Calculated properties

MgLiCuZn [F-43m] by PBEsol -> E_form 0.0 eV atom⁻¹
InGaAl₄N₂As₄ [Cm, monoclinic] by PET-OMat-S (machine-learned potential) -> E_form -0.3 eV atom⁻¹
In₂H₂O₂SeS [Pm, monoclinic] by LDA (remark: doubtful: it includes the strain energy of another functional's geometry) -> E_form -1.1 eV atom⁻¹
A15 Mo₃Pt [Pm3̄n, cubic] by MACE-MPA-0 (machine-learned potential) -> E_form -0.1 eV atom⁻¹
PbBi2S4 [R-3m] by r2SCAN+rVV10 -> E_form -0.6 eV atom⁻¹
CaNi2Si [Pmmn] by PET-OMat-S (machine-learned potential) -> E_form -0.5 eV atom⁻¹
PbBi2TiO6 [R3] by PBEsol -> E_form -1.7 eV atom⁻¹
Li2PbGeS4 [I-42m] by OFR2 -> E_form -0.9 eV atom⁻¹
SrRhGa₆ [P4/mmm, tetragonal] by PBEsol -> E_form -0.5 eV atom⁻¹
pyrite-type MgTe₂ by HSE06 (remark: doubtful: it includes the strain energy of another functional's geometry) -> E_form -0.7 eV atom⁻¹
TiRhCuGa [F4̄3m, cubic] by RPA@r2SCAN -> E_form -0.5 eV atom⁻¹
ZrSi₂Ge [I4/mmm, tetragonal] by PET-OMAD-S (machine-learned potential) -> E_form -0.4 eV atom⁻¹
Cd4SSe3 [Pm] by PET-MAD-S 1.6 (machine-learned potential) -> E_form -0.8 eV atom⁻¹
Ti₁₀CdIn [C2/m, monoclinic] by optB88-vdW (remark: doubtful: it includes the strain energy of another functional's geometry) -> E_form 0.0 eV atom⁻¹
BaAuSi₃ [I4mm, tetragonal] by optB88-vdW -> E_form -0.4 eV atom⁻¹
MgTi₃N [Pm3̄m, cubic] by r2SCAN+SOC -> E_form -0.8 eV atom⁻¹